Computed values

SevenNet-0 (machine-learned potential) run on nickel orthotellurate (R3, #146), under biaxial strain of -2% in the (0001) plane finished: energy relative to the unstrained cell = 6.876 meV/atom, mean in-plane stress, positive in tension = -5.217 GPa
PET-OMat-S (machine-learned potential) run on La2Ru3Pt3B4 (P6/mmm, #191), under biaxial strain of -2% in the (10-10) plane finished: energy relative to the unstrained cell = 11.84 meV/atom, mean in-plane stress, positive in tension = -6.967 GPa
PET-MAD-S 1.6 (machine-learned potential) run on TaNb2W4Al (P4/mmm), +2.4% biaxial strain in the (110) plane finished: energy relative to the unstrained cell = 16.89 meV/atom, mean in-plane stress, positive in tension = 6.618 GPa
PET-MAD-S 1.6 (machine-learned potential) run on copper magnesium tin sulfide (I-4, #82), +3% (001) biaxial strain, out-of-plane dimension fixed finished: energy relative to the unstrained cell = 15.21 meV/atom, mean in-plane stress, positive in tension = 3.707 GPa
PBEsol run on α-boron suboxide, uniaxial strain ε = -4.5% along [0001] finished: energy relative to the unstrained cell = 22.48 meV/atom, uniaxial stress, positive in tension = -22.09 GPa
PBE run on AgInBr2 (P-3m1, #164), +4.5% (0001) biaxial strain, out-of-plane dimension fixed finished: energy relative to the unstrained cell = 16.98 meV/atom, mean in-plane stress, positive in tension = 1.933 GPa
SevenNet-l3i5 (machine-learned potential) run on BTO (Amm2, #38), under biaxial strain of -2.4% in the (100) plane finished: energy relative to the unstrained cell = 6.228 meV/atom, mean in-plane stress, positive in tension = -3.366 GPa
SevenNet-0 (machine-learned potential) run on Ga7P5As2 (R3m, #160), +3% (10-10) biaxial strain, out-of-plane dimension fixed finished: energy relative to the unstrained cell = 18.45 meV/atom, mean in-plane stress, positive in tension = 4.264 GPa
MACE-MPA-0 (machine-learned potential) run on ordered RuGe0.5Si0.5 (P2_1, #4), uniaxial strain ε = -0.8% along [010] finished: energy relative to the unstrained cell = 0.498 meV/atom, uniaxial stress, positive in tension = -1.447 GPa
PBEsol run on Na2MgZnAs2 (P-4m2, #115), under biaxial strain of -2% in the (001) plane finished: energy relative to the unstrained cell = 5.812 meV/atom, mean in-plane stress, positive in tension = -2.026 GPa
r²SCAN run on SiO2 (P6222), +3% uniaxial strain along [0001], other dimensions held finished: energy relative to the unstrained cell = 7.344 meV/atom, uniaxial stress, positive in tension = 6.204 GPa
MACE-MPA-0 (machine-learned potential) run on ordered ZnS0.5Se0.5 (P3m1, #156), under biaxial strain of -1.5% in the (0001) plane finished: energy relative to the unstrained cell = 4.182 meV/atom, mean in-plane stress, positive in tension = -2.078 GPa